Computed values

Formula, Symmetry, Functional, Enthalpy of formation [eV atom⁻¹]
ScTaCN, P4/mmm, DFT (r2SCAN), -1.4
TbB3O6, Ibam, DFT (r2SCAN), -3.0
LiVS2, P31m, DFT (r2SCAN), -1.4
RbBiSb, C2/m, DFT (r2SCAN), -0.4